Calculated properties

## Ti4AuZn (#123), (110) face, d_slab = 6.4 Å
HSE results
remark: doubtful: it includes the strain energy of another functional's geometry
surface energy per unit area: 2.19 J m-2

## La2NiCdSb4 (#115), neutral antisite Ni on the Cd sublattice (Ni_Cd), 32 atoms per supercell, pure elements as reference
GGA-PBEsol results
defect formation enthalpy ΔHf: -0.22 eV

## Ni3Zn (#139), neutral missing Ni atom (V_Ni) (site 3 of 3), 32-atom simulation cell, Ni-rich chemical potentials
GGA-PBEsol results
defect formation enthalpy ΔHf: 1.48 eV

## NiNb2S4Se2 (#12)
PBEsol+DMFT results
maximum dynamically screened moment of a d shell in the paramagnetic state: 0.074 μB
maximum equal-time d-shell moment: 1.656 μB
quasiparticle mass enhancement 1/Z: 1.090

## Hf3Zr2C2N3 (#107), (110) face, d_slab = 6.8 Å
SOGGA results
DOS within ~0.2 eV of EF: 0.235 states/eV per atom

## La6IrTe2 (P31m), Se substituting for Te, 1 in 6
r2SCAN+SOC results
DOS within ~0.4 eV of EF: 0.977 states/eV per atom

## ScNbSi (#129), (100) face, d_slab = 3.8 Å
HSE results
remark: doubtful: it includes the strain energy of another functional's geometry
surface energy per unit area: 1.94 J m-2

## potassium dichloroiodate(I) (#166), neutral I self-interstitial (I_i), supercell size: 28 atoms
DFT-LDA results
remark: doubtful
calculated largest energy gap near the Fermi level: 0.726 eV

## Cs2AuBi (#63)
DFT-LDA results
calculated largest energy gap near the Fermi level: 0.660 eV
calculated energy of the lowest unoccupied state relative to the highest occupied state: 0.660 eV

## AgAl7 (#166), (11-20) face, d_slab = 5.7 Å
SOGGA results
work function: 4.21 eV

## BaSr2Mg2In2 (#166), (11-20) face, d_slab = 10.4 Å
r²SCAN results
work function: 3.07 eV

## In5GaP2As4 (#156), substitutional Si on the Ga site (Si_Ga), on 1 of 4 sublattice sites
HSE12 results
calculated energy of the lowest unoccupied state relative to the highest occupied state: 0.000 eV

## LaCu3P2 (#12), (100) face, d_slab = 6.6 Å
GGA-PBEsol results
DOS within ~0.2 eV of EF: 0.414 states/eV per atom

## PtGeTe (Pca21), neutral Pt-on-Ge antisite, 24-atom cell, from the pure elements
GGA-PBEsol results
defect formation enthalpy ΔHf: 2.26 eV

## BaAg2 (#191), (11-20) face, d_slab = 14.4 Å
LDA (VWN) results
remark: doubtful: it includes the strain energy of another functional's geometry
surface energy per unit area: 0.76 J m-2

## SnSi3Ge4C8 (Fmm2)
PET-OMat-S (machine-learned potential) results
isotropic aggregate VP: 8.435 km/s
polycrystalline shear wave velocity: 5.313 km/s
Debye temperature (elastic): 760.9 K

## Al7As6Sb (#160), neutral H at an interstitial site (H_i), 42 atoms per supercell, pure elements as reference
r²SCAN results
defect formation enthalpy ΔHf: 1.62 eV

## Si2C3 (#8), neutral missing C atom (V_C) (site 3 of 6), 50-atom simulation cell, Si-rich chemical potentials
r²SCAN results
defect formation enthalpy ΔHf: 4.10 eV

## IrRhNiAl3 (#156), substitutional Zn on the Al site (Zn_Al) (next to 3 Ir, 2 Ni and 3 Rh), on 1 of 18 sublattice sites
r2SCAN+SOC results
remark: doubtful: it includes the strain energy of another functional's geometry
substitutional energy: 1.03 eV

## germanium (#96), substitutional Ta atom (Ta_Ge) (site 2 of 2), 8.33% Ta substitution
HSE results
calculated energy of the lowest unoccupied state relative to the highest occupied state: 0.000 eV

## Ti2V2GaS8 (#44)
MVS results
DOS within ~0.4 eV of EF: 0.348 states/eV per atom
spin polarization near EF: 33.70 %
maximum local spin moment: 1.594 μB

## BaSrZnBi2 (#36)
r²SCAN results
mean atomic volume: 35.8 Å3/atom

## Cu2ScAlSe4 (Fmm2)
r²SCAN results
mean atomic volume: 22.9 Å3/atom

## NaAgF4 (#69), substitutional Mg on the Na site (Mg_Na), on 1 of 4 sublattice sites
DFT-LDA results
remark: doubtful: the moment doesn't fit the electron count, so bands are partly filled on this k-mesh
net μ_spin per cell: 0.776 μB
maximum local spin moment: 0.174 μB

## RuNi2Pt2Pd (I-4m2)
optB88-vdW results
remark: doubtful: it includes the strain energy of another functional's geometry
formation enthalpy: 0.01 eV per atom

## MgV2O2F8 (C2/m)
rVV10 results
mean atomic volume: 14.3 Å3/atom

## tetragonal diplatinum silicide, substitutional Sb on the Pt site (Sb_Pt), on 1 of 16 sublattice sites
mBEEF results
remark: doubtful: it includes the strain energy of another functional's geometry
substitutional energy: 3.84 eV

## Au4Ag7 (#187), substitutional Cd on the Au site (Cd_Au) (11-fold site), on 1 of 16 sublattice sites
r2SCAN+D3(BJ) results
substitutional energy: -0.05 eV

## Ba2HfS4 (#11), substitutional As on the S site (As_S) (site 1 of 3), on 1 of 16 sublattice sites
HSE results
calculated largest energy gap near the Fermi level: 1.480 eV
calculated energy of the lowest unoccupied state relative to the highest occupied state: 1.193 eV
net μ_spin per cell: 1 μB
maximum local spin moment: 0.447 μB

## CsRbO (#160), (11-20) face, d_slab = 10.3 Å
HSE results
VBM depth below vacuum: 2.71 eV

## Hf4MoWSi4 (#83)
r2SCAN+SOC results
calculated band gap Eg: 0.00 eV

## LaAg2O4 (#88), neutral He at an interstitial site (He_i), 28 atoms per supercell, pure elements as reference
MS0 results
remark: doubtful: it includes the strain energy of another functional's geometry
defect formation enthalpy ΔHf: 2.07 eV